According to PBE+D3(BJ), NbMoS3Se in P3m1 has a density ρ of 5.434 g cm⁻³, a mean nearest-neighbour (NN) spacing of 2.453 Å, an a of 3.251 Å, a length of lattice vector c of 12.15 Å and an average of the 6 shortest interatomic distances from the Nb site of 2.507 Å.
At the DFT (r2SCAN) level, TaSi in P6_3/mmc shows a V/N of 20.7 A^3/atom.
At the r2SCAN+D3(BJ)-ATM level, CuAsCl4 in C2/m (remark: doubtful) shows a directionally averaged hole effective mass (harmonic mean) of 2.410 m0.
According to MACE-MPA-0 (machine-learned potential), TaWCrC in P-3m1 (P-3m1-type order, 17% pairs of dissimilar atoms) has a V/N of 13.3 A^3/atom.
At the HSEsol level, Ga2AlAs3 in Imm2 (+0.8% biaxial strain in the (001) plane) shows a theoretical E_g of 1.54 eV.
At the DFT (PBEsol) level, ZrGeSi2O8 in C2 (-4.5% (100) biaxial strain, out-of-plane dimension fixed) shows a mean nearest-neighbour (NN) spacing of 1.674 Å, a shortest bond length from Zr to its first coordination sphere of 1.941 Å and a longest Zr–X distance (X = first-shell neighbor) of 1.950 Å.
According to TPSS, ordered Hf0.25Ti0.75Si2 in C222 has an average DOS within approximately ±0.4 eV of the Fermi level of 0.350 states/eV per atom.
At the SevenNet-l3i5 (machine-learned potential) level, Ti2TaN3 in Immm shows a formation energy from the elements of -1.53 eV per atom.
According to PBEsol+U, Mn2Ta2O7 in Fd-3m (AFM, alternating (001) planes) has a magnetic moment per atom of 0.00 Bohr magnetons per atom.
According to DFT (PBEsol), CoCu in R-3m has a V/N of 10.9 A^3/atom.
At the PBE+D3 level, InGaN2 in Pmc21 (-1.5% uniaxial strain along [001]) shows an energy relative to the unstrained structure of 2.154 meV/atom and a longitudinal stress in uniaxial tension (+) or compression (−) of -3.359 GPa.
At the DFT (r2SCAN) level, Cs4Co3NiF12 in I4/mmm shows a magnetic moment per atom of 0.05 Bohr magnetons per atom.
At the HSE06@PBE level, CdZnSnO4 in Imma (under uniaxial strain of -4.5% in the [100] direction) shows a theoretical E_g of 2.09 eV.
At the r2SCAN+D3(BJ) level, As2Sb2SeTe5 in Pm (remark: doubtful: it includes the strain energy of another functional's geometry) shows a formation energy from the elements of -0.05 eV per atom.
According to PW91, ordered Hf0.75Zr0.25O2 in I-42m has a theoretical E_g of 4.42 eV.
At the DFT (PBE) level, Ti2PtNiSi2 in Pmn2_1 (biaxially strained by +1.5% in the (010) plane) shows an average DOS within approximately ±0.4 eV of the Fermi level of 0.503 states/eV per atom.